With r2SCAN, we obtain for the brannerite-type V2CuO6 (1 1 1) surface (C2/m) (top layer O, then 2 O) a sphere-integrated magnetic moment of the topmost copper atoms of 0.65 Bohr magnetons.
With r²SCAN+U, we obtain for the (103) surface of CsBa2Cr2F11 (I4/mmm) (ending in half a plane of F over 2 F) a sphere-integrated magnetic moment of the topmost chromium atoms of 2.31 Bohr magnetons.
With r2SCAN, we obtain for the monoclinic Ir2FeSr6O12 (1 0 0) surface (C2/m) (top layer half a layer of Fe, then Sr) a sphere-integrated magnetic moment of the topmost iron atoms of 3.18 Bohr magnetons and a sphere-integrated magnetic moment of the topmost iridium atoms of 0.72 Bohr magnetons.
With r2SCAN, we obtain for the infinite-layer CuSrO2 (1 0 0) surface (P4/mmm) (top layer half a layer of CuO, then SrO) a sphere-integrated magnetic moment of the topmost copper atoms of 0.31 Bohr magnetons.
Calculations on the monoclinic C6H12CaMnO12 (1 1 -1) surface (C2/c) (top layer H (out of CaCH2O), then O, HO (out of H2O), H (out of H2O), CaCHO (out of CaCH2O) and HO) with r²SCAN+U+rVV10 yield a sphere-integrated magnetic moment of the topmost manganese atoms of 4.20 Bohr magnetons.
Calculations on the (20-1) surface of Er3FeSi3 (C2/m) (ending in Er over Er2Si) with r2SCAN (remark: 4f moments left out) yield a sphere-integrated magnetic moment of the topmost iron atoms of 2.21 Bohr magnetons.
With r2SCAN, we obtain for the triclinic V6Cu2O15 (0 1 1) surface (P-1) (top layer 2 O, then 2 Cu) a sphere-integrated magnetic moment of the topmost vanadium atoms of 0.08 Bohr magnetons.
Calculations on the monoclinic UFeSr2O6 (1 0 -1) surface (P2_1/c) (top layer O, then O) with r²SCAN+U yield a sphere-integrated magnetic moment of the topmost iron atoms of 3.20 Bohr magnetons.
With r2SCAN, we obtain for the orthorhombic Co2B (0 0 1) surface (Pnma) (top layer Co, then B) a sphere-integrated magnetic moment of the topmost cobalt atoms of 1.66 Bohr magnetons.
Calculations on the (100) surface of Mn3O(PO4)3 (P21/m) (ending in O over MnO2) with r2SCAN yield a sphere-integrated magnetic moment of the topmost manganese atoms of 3.09 Bohr magnetons.
Calculations on the orthorhombic MoNiO4 (0 1 0) surface (Cmcm) (top layer 2 O, then Mo) with r²SCAN+U yield a sphere-integrated magnetic moment of the topmost nickel atoms of 1.68 Bohr magnetons.
Calculations on the (110) surface of Na2UO2(BO3) (Cmcm) (ending in O over O) with r²SCAN+U yield a sphere-integrated magnetic moment of the topmost uranium atoms of 0.76 Bohr magnetons.